At the r²SCAN level, Co interstitial in a-Y₂Si₂O₇ (total cell charge +1, mean over cells of the lowest-energy site) (remark: this method missed its lab check; a learned potential made the glass) shows a distance from Co to its nearest atom of 1.97 Å.
According to r²SCAN, one additional Co atom in normal-density a-SiO₂ (bond-switching model) (total cell charge -1, mean over cells of the lowest-energy site) (remark: this method missed its lab check; the glass is a bond-switching model) has a distance from Co to its nearest atom of 1.94 Å.